MACE-MPA-0 (machine-learned potential) gives RhCo2 (space group Fd-3m) a lowest optical phonon at the zone centre (negative if imaginary) of 66.06 cm⁻¹. GGA-PBEsol predicts that ordered Sn0.5Ge0.5O2 (space group I-4) has a median energy of the optical transitions of 8.261 eV. r²SCAN gives epsilon-TaN (space group P-62m) (+1% [1-100] uniaxial strain) an energy relative to the unstrained cell of 1.539 meV/atom and a uniaxial stress, positive in tension of 4.507 GPa. r²SCAN predicts that LuInCu2Te4 (space group P2/m) has a volume of 27.6 Å³ per atom.